Calculated properties

r²SCAN predicts that a Ga atom (bonded to 4 O; 3.68 Å from the defect) at an O vacancy (charge +2; the missing O was bonded to 3 In; nearest metals In at 2.5 Å, In at 2.5 Å, In at 2.5 Å, In at 3.3 Å and Zn at 3.4 Å) in a-In–Ga–Zn–O with cation ratio In:Ga:Zn = 2:1:2 (remark: such values missed their lab check; a learned potential made the glass; includes a lasting rearrangement of the glass) has a C_Q(⁷¹Ga) of -17.5 MHz and an EFG asymmetry parameter η of 0.52. GGA-PBEsol predicts that the band of the rock of CH3 bonded to N (the 2nd highest in wavenumber of 3 such; 2 modes per cell) at the reacting site after the step N-H* + SiMe2(NMe2)2 → N-SiMe(NMe2)2* + CH4 on β-Si<sub>3</sub>N<sub>4</sub>(0001) surface terminated with 6.0 NH<sub>2</sub> and 6.0 NH per nm² (A<sub>cell</sub> = 1.5 nm²) (remark: not checked against measurements; the product may have lower forms) has a per-cell infrared absorption intensity for light polarized normal to the surface of 1.2 km/mol. HSE gives D019 WIr3 (P63/mmc) (r2SCAN structure) a ⟨v<sub>F</sub>⟩ of 6.05 ×10⁵ m/s. HSE06 on r²SCAN geometries gives a Zn atom (bonded to 4 O; 2.87 Å from the defect) at an O vacancy holding two H (charge 0; as two H on metals; the missing O was bonded to 2 In, 1 Ga and 1 Zn; nearest metals Ga at 1.7 Å, Zn at 2.0 Å, In at 2.2 Å, In at 2.6 Å and Zn at 3.3 Å) in amorphous InGaZnO4 (cooled at 3 K/ps) (remark: such values missed their lab check; a learned potential made the glass) a ⁶⁷Zn quadrupole coupling C_Q (eQV_zz/h) of 17.7 MHz. r²SCAN predicts that a Zn atom (bonded to 3 O and 1 H; to 4 O without the defect; 1.83 Å from the defect) at an O vacancy holding one H (charge +1; as H on metal; the missing O was bonded to 1 In and 3 Zn; nearest metals Zn at 1.9 Å, Zn at 1.9 Å, Zn at 1.9 Å, In at 2.4 Å and Zn at 3.4 Å) in a-In–Ga–Zn–O with cation ratio In:Ga:Zn = 1:1:4 (remark: such values missed their lab check; a learned potential made the glass) has a ⁶⁷Zn quadrupole coupling C_Q (eQV_zz/h) of 25.8 MHz and an EFG asymmetry parameter η of 0.36. ωB97M-V//ωB97X-D3(BJ) predicts that gaseous BMe3(NH3) (name: amminetrimethylboron) has a C 2p character of the orbital vacated on vertical ionization of 63 %, a B 2p character of the orbital vacated on vertical ionization of 16 %, a H 1s character of the orbital vacated on vertical ionization of 15 % and an rms radius of the orbital vacated by ionization without geometry relaxation of 1.8 Å. HSE06 (relaxed in HSE06) gives missing oxygen atom in amorphous In-Ga-Zn oxide with In, Ga and Zn in the atomic ratio 1:3:2 (remark: a learned potential made the glass; not checked against measurements) a σ of the lowest one-hop vacancy barrier over sites, charge +2 of 0.35 eV. transition-state theory on ωB97M-V//r²SCAN+rVV10 with a CCSD(T) cluster correction predicts that the reaction O-H* + Si(nPr)Cl3 → O-Si(nPr)Cl2* + HCl (first ligand exchange) on α-cristobalite SiO<sub>2</sub>(101) with 4.9 single Si-OH groups per nm² (lateral cell area of 1.63 nm²) (remark: r2SCAN+rVV10 missed its lab check on barriers; a higher saddle may lie on the way) has a log10 of the number of barrier crossings per second per free site from the gas at 1 Torr, 100 °C of -5.7, a log10 of the number of barrier crossings per second per free site from the gas at 1 Torr, 200 °C of -4.8, a log10 of the number of barrier crossings per second per free site from the gas at 1 Torr, 300 °C of -4.1, a log10 of the number of barrier crossings per second per free site from the gas at 1 Torr, 400 °C of -3.7, a log10 of the rate constant in s⁻¹ from the adsorbed state at 100 °C of -1.0 and a log10 of the rate constant in s⁻¹ from the adsorbed state at 200 °C of 1.6. PBEsol at r²SCAN's lattice gives B on C's site next to Be on C's site in C (Fd-3m) (charge 0, nearly C3v symmetry) a mean B–C distance (defect B to 3 C neighbours) of 1.534 Å and a mean Be–C distance (defect Be to 2 C neighbours) of 1.603 Å. RPBE//rev-vdW-DF2 gives CHCHCH* dissociation to CHCCH* + H* over the hexagonal MoSi<sub>2</sub>(10-11) surface with Si termination an activation energy (E<sub>a</sub>) relative to the adsorbed reactant state of 1.16 eV. B2GP-PLYP-D3(BJ)//ωB97X-D3(BJ) predicts that the capture of a free electron by vapor-phase RuCl2(CO)3 with dissociation to RuCl2(CO)2⁻ + CO (remark: not checked against measurements) has a 0 K thermochemical limit for the reaction of -1.88 eV. rev-vdW-DF2 gives CNH on Si-terminated Mo<sub>5</sub>Si<sub>3</sub>(110) a closest C(ads)–Mo(surf) contact of 1.95 Å, a closest N(ads)–Mo(surf) contact of 2.27 Å, a length of the C–N bond in the adsorbed state of 1.26 Å and a length of the N–H bond in the adsorbed state of 1.02 Å. HSE predicts that Cr<sub>Si</sub> in zinc-blende SiC (Δμ<sub>i</sub> = 0 for all elements, relative to the elemental phases) (remark: a hybrid suits this metal reservoir poorly; not checked against measurements) has a formation energy with the Fermi level at midgap of 2.66 eV, a favoured charge state with the Fermi energy at the middle of the band gap of 0.00 e, an E<sub>form</sub> at the VBM (q = +1) of 2.51 eV and an E<sub>form</sub> at the VBM (q = 0) of 2.66 eV. PBEsol ΔSCF on r²SCAN geometries predicts that an Al<sub>Hf</sub>-H<sub>i</sub> pair in monoclinic HfO<sub>2</sub> (charge 0, atom: Al with 6 O at 1.87 to 2.18 Å, part of the defect) (remark: such values missed their lab check, which had only other elements) has an Al 2p XPS chemical shift vs. Al on the Hf site (q = -1) of 0.21 eV. transition-state theory on r²SCAN+rVV10 gives bis(ethylcyclopentadienyl)ruthenium adsorbed on a full inhibitor layer of chlorotrimethylsilane (bound by SiMe3Cl → SiC3H8Cl* + ½ H2; 1.9 per nm²) on clean Ru(0001) surface (cell footprint 1.57 nm², gas pressure set to 10 Pa) (remark: not checked against measurements; with estimated vibrations) a log10 θ<sub>mol</sub>,eq (fractional, non-reactive) at 250 °C of -1.6. r²SCAN with semicore states predicts that a Ga atom (bonded to 4 O at 1.81 to 1.87 Å) in a-In–Ga–Zn–O with cation ratio In:Ga:Zn = 1:4:1 (pristine, quenched model 1) (remark: such values missed their lab check; a learned potential made the glass) has a C_Q(⁷¹Ga) of 20.4 MHz. HSE06-D3(BJ)//r²SCAN+rVV10 with a CCSD(T) cluster correction gives the etch step (*Si)3Si(OH) + HF(g) → (*Si)2SiF(OH) + *SiH (HF breaking the Si-Si back bond) on Si(111), with one H on each top Si atom (1.15 nm² cell) (remark: r2SCAN+rVV10 missed its lab check on barriers) a barrier height ΔE‡ above the adsorbed pre-reaction complex of 2.22 eV, an energy of the transition state with respect to the infinitely separated reactants of 1.83 eV and a reverse barrier of 2.30 eV. RPBE//rev-vdW-DF2 predicts that decomposition of adsorbed CH<sub>2</sub>CO to adsorbed CH<sub>2</sub> and adsorbed CO on the Co(0001) surface (remark: the top lies below the separated reactants or products) has an activation energy (E<sub>a</sub>) relative to the adsorbed reactant state of -0.13 eV and an E<sub>a</sub>,app (from the gas-phase reactant) of -0.50 eV. r²SCAN-D4//ωB97X-D3(BJ) predicts that the formation of the MoF<sub>3</sub>Cl⁺/Cl⁻ ion pair in electron collisions with free MoF<sub>3</sub>Cl<sub>2</sub> molecules (remark: not checked against measurements) has a 0 K thermochemical limit for the reaction of 8.24 eV. harmonic transition-state theory on RPBE//rev-vdW-DF2 predicts that CH<sub>3</sub>C(O)CHC(CH<sub>2</sub>)O(ads) → CH<sub>3</sub>CCHC(CH<sub>2</sub>)O(ads) + O(ads) on CoSi(100) with mixed Co/Si termination has a decadic logarithm of the forward rate coefficient in s⁻¹ at 200 °C of -1.9, a decadic logarithm of the forward rate coefficient in s⁻¹ at 300 °C of 0.7, a decadic logarithm of the forward rate coefficient in s⁻¹ at 400 °C of 2.6 and a log10 of the reverse reaction rate per site in s⁻¹ at unit coverages and 300 °C of 3.0. LAK on r²SCAN geometries predicts that an O atom (bonded to 3 Zn; 3.31 Å from the defect) at an O vacancy holding one H (charge -1; as H on metal; the missing O was bonded to 1 In, 2 Ga and 1 Zn; nearest metals Ga at 1.3 Å, In at 1.7 Å, Zn at 2.7 Å, Ga at 3.1 Å and Zn at 3.3 Å) in a-In–Ga–Zn–O with cation ratio In:Ga:Zn = 2:1:3 (remark: such values missed their lab check; a learned potential made the glass; metals trap two of the electrons, and in HSE06 such forms are almost never as stable as charge +1; the sign means little, as η is near 1) has a ¹⁷O quadrupole coupling C_Q (eQV_zz/h) of 2.09 MHz. HSE predicts that cation–anion codoped Pca2₁ ZrO<sub>2</sub> (Nb on 6.25% of cation sites, N on 3.12% of anion sites) (cell and ions relaxed to zero stress, single Zr<sub>30</sub>Nb<sub>2</sub>O<sub>62</sub>N<sub>2</sub> SQS cell, single-domain state, 1 along the long axis, 3 along P measured from the fluorite phase) (remark: not checked against measurements) has an elastic constant C<sub>11</sub> of 332 GPa, an elastic constant C<sub>22</sub> of 400 GPa, an elastic constant C<sub>33</sub> of 400 GPa, an elastic constant C<sub>23</sub> of 129 GPa, an elastic constant C<sub>13</sub> of 93 GPa and an elastic constant C<sub>12</sub> of 121 GPa. r²SCAN+rVV10 gives hydroxylated α-Al<sub>2</sub>O<sub>3</sub>(0001) (15.3 bridging OH per nm²) with adsorbed C<sub>2</sub>F<sub>4</sub> (molecular adsorption, coverage 0.73 nm⁻²) a substrate deformation energy E<sub>def</sub>,sub of 0.02 eV, a molecular deformation energy on adsorption of 0.00 eV, an E<sub>int</sub> between the deformed adsorbate and surface of -0.50 eV, a nonlocal dispersion component of E<sub>ads</sub> of -0.25 eV, a ΔZPE of adsorption of 0.02 eV and a highest adsorbate harmonic frequency of 1913 1/cm. r²SCAN+rVV10 gives the reaction MoO2(acac)2 → C10H13MoO6* + H* (by C-H scission; MoO2(acac)2 = bis(acetylacetonato)dioxomolybdenum) at a full inhibitor layer of acetylacetone (enol) (bound by Hacac → C5H7O2* + ½ H2; 3.3 per nm²) on clean Mo(110) surface (slab cell with a surface area of 1.54 nm²) (remark: not checked against measurements; an unconfirmed saddle) an energy of the transition state with respect to the separated reactants of 1.34 eV, a barrier height measured from the adsorbed state of 2.23 eV and a ΔE‡ shift of the TS level by the inhibitor (inhibited − uninhibited, best site on each) of 7.87 eV.